Calculated properties

formula & case & method & remark & result \\
\hline
gaseous MnCp(CO)(CNMe) & name: carbonyl(cyclopentadienyl)(methyl isocyanide)manganese & binary-encounter-Bethe (BEB) theory on Hartree-Fock orbitals with an ωB97M-V threshold & not checked against measurements; a ground state's spin is unsure & total electron impact ionisation cross-section at 8 eV 0.499 Å²; total electron impact ionisation cross-section at 10 eV 1.34 Å²; total electron impact ionisation cross-section at 12 eV 2.34 Å²; total electron impact ionisation cross-section at 15 eV 3.97 Å²; total electron impact ionisation cross-section at 20 eV 8.03 Å²; total electron impact ionisation cross-section at 30 eV 14.9 Å² \\
gaseous GeI & name: iodogermylidyne radical & binary-encounter-Bethe (BEB) theory on G0W0 levels//ωB97X-D3(BJ) & not checked against measurements & total electron impact ionisation cross-section at 8 eV 0.167 Å²; total electron impact ionisation cross-section at 10 eV 0.642 Å²; total electron impact ionisation cross-section at 12 eV 2.06 Å²; total electron impact ionisation cross-section at 15 eV 4.10 Å²; total electron impact ionisation cross-section at 20 eV 6.64 Å²; total electron impact ionisation cross-section at 30 eV 9.26 Å² \\
gaseous Ir(dmae) & name: (2-dimethylaminoethoxo)iridium & binary-encounter-Bethe (BEB) theory on Hartree-Fock orbitals with an ωB97M-V threshold & not checked against measurements & total electron impact ionisation cross-section at 8 eV 0.709 Å² \\
gaseous GaMe(dmae) & name: (2-dimethylaminoethoxo)(methyl)gallium & binary-encounter-Bethe (BEB) theory on G0W0 levels//ωB97X-D3(BJ) & not checked against measurements & total electron impact ionisation cross-section at 8 eV 0.292 Å²; total electron impact ionisation cross-section at 10 eV 0.756 Å²; total electron impact ionisation cross-section at 12 eV 1.66 Å²; total electron impact ionisation cross-section at 15 eV 3.63 Å²; total electron impact ionisation cross-section at 20 eV 8.22 Å²; total electron impact ionisation cross-section at 30 eV 15.0 Å² \\
gaseous TiS & name: titanium monosulfide & binary-encounter-Bethe (BEB) theory on G0W0 levels//ωB97X-D3(BJ) & not checked against measurements & total electron impact ionisation cross-section at 8 eV 0.108 Å²; total electron impact ionisation cross-section at 10 eV 1.07 Å²; total electron impact ionisation cross-section at 12 eV 2.53 Å²; total electron impact ionisation cross-section at 15 eV 4.34 Å²; total electron impact ionisation cross-section at 20 eV 6.44 Å²; total electron impact ionisation cross-section at 30 eV 8.73 Å² \\
gaseous IrCp(C2H4)2 & name: (cyclopentadienyl)bis(ethylene)iridium & binary-encounter-Bethe (BEB) theory on G0W0 levels//ωB97X-D3(BJ) & not checked against measurements & total electron impact ionisation cross-section at 8 eV 0.135 Å²; total electron impact ionisation cross-section at 10 eV 1.52 Å²; total electron impact ionisation cross-section at 12 eV 3.62 Å²; total electron impact ionisation cross-section at 15 eV 7.48 Å²; total electron impact ionisation cross-section at 20 eV 14.4 Å²; total electron impact ionisation cross-section at 30 eV 24.1 Å² \\
gaseous Sn(NHMe)(NEtMe) & name: (ethylmethylamido)(methylamido)tin & binary-encounter-Bethe (BEB) theory on Hartree-Fock orbitals with an ωB97M-V threshold & not checked against measurements & total electron impact ionisation cross-section at 8 eV 0.0704 Å²; total electron impact ionisation cross-section at 10 eV 0.757 Å²; total electron impact ionisation cross-section at 12 eV 1.86 Å²; total electron impact ionisation cross-section at 15 eV 3.80 Å²; total electron impact ionisation cross-section at 20 eV 8.07 Å² \\
gaseous Co(O2CH) & name: (formato)cobalt & binary-encounter-Bethe (BEB) theory on G0W0 levels//ωB97X-D3(BJ) & not checked against measurements & total electron impact ionisation cross-section at 8 eV 0.0166 Å²; total electron impact ionisation cross-section at 10 eV 0.237 Å²; total electron impact ionisation cross-section at 12 eV 0.713 Å²; total electron impact ionisation cross-section at 15 eV 1.72 Å²; total electron impact ionisation cross-section at 20 eV 3.53 Å²; total electron impact ionisation cross-section at 30 eV 6.23 Å² \\
gaseous MoCl(PMe3)2 & name: chlorobis(trimethylphosphine)molybdenum & binary-encounter-Bethe (BEB) theory on G0W0 levels//ωB97X-D3(BJ) & not checked against measurements & total electron impact ionisation cross-section at 8 eV 1.41 Å²; total electron impact ionisation cross-section at 10 eV 3.00 Å²; total electron impact ionisation cross-section at 12 eV 5.52 Å²; total electron impact ionisation cross-section at 15 eV 10.3 Å²; total electron impact ionisation cross-section at 20 eV 19.3 Å²; total electron impact ionisation cross-section at 30 eV 31.0 Å² \\
gaseous Ni(CO)3(CNMe) & name: tricarbonyl(methyl isocyanide)nickel & binary-encounter-Bethe (BEB) theory on Hartree-Fock orbitals with an ωB97M-V threshold & not checked against measurements; its ionization threshold is unsure & total electron impact ionisation cross-section at 8 eV 0.0784 Å²; total electron impact ionisation cross-section at 10 eV 0.414 Å²; total electron impact ionisation cross-section at 12 eV 0.807 Å²; total electron impact ionisation cross-section at 15 eV 1.55 Å²; total electron impact ionisation cross-section at 20 eV 3.83 Å² \\
gaseous TiH & name: titanium monohydride & binary-encounter-Bethe (BEB) theory on G0W0 levels//ωB97X-D3(BJ) & not checked against measurements & total electron impact ionisation cross-section at 8 eV 0.346 Å²; total electron impact ionisation cross-section at 10 eV 1.07 Å²; total electron impact ionisation cross-section at 12 eV 1.99 Å²; total electron impact ionisation cross-section at 15 eV 3.11 Å²; total electron impact ionisation cross-section at 20 eV 4.35 Å²; total electron impact ionisation cross-section at 30 eV 5.52 Å² \\
gaseous Rh(acac)(C4H6) & name: (acetylacetonato)(butadiene)rhodium & binary-encounter-Bethe (BEB) theory on G0W0 levels//ωB97X-D3(BJ) & not checked against measurements & total electron impact ionisation cross-section at 8 eV 0.0547 Å²; total electron impact ionisation cross-section at 10 eV 1.29 Å²; total electron impact ionisation cross-section at 12 eV 3.04 Å²; total electron impact ionisation cross-section at 15 eV 6.57 Å²; total electron impact ionisation cross-section at 20 eV 13.7 Å²; total electron impact ionisation cross-section at 30 eV 24.0 Å² \\